- Ti<sub>2</sub>WIn [P4/mmm], uniaxially strained by +1% along [110]: TM volume 17.3 Å^3/atom
- PtAu<sub>3</sub> [P4/mmm]: TPSS volume 16.9 Å^3/atom
- ZrNbCSi [P-3m1]: PET-MAD-S 1.6 (machine-learned potential) volume 15.0 Å^3/atom
- LaHfNbO<sub>6</sub> [P-31c], ε<sub>biax</sub> = -1% in the (0001) plane: r²SCAN-L volume 14.1 Å^3/atom